DFT results

C (Fd-3m), interstitial N, charge -1; r2SCAN; shortest N–C interatomic distance: 1.27 Å; radial force constant of the shortest N–C pair: 63.2 eV/Å²; nitrogen–carbon separation for the 2nd to 3rd closest neighbouring carbon atoms: 1.38 Å; radial force constant kr between N and each of the 2nd to 3rd closest neighbouring C atoms: 30.2 eV/Å²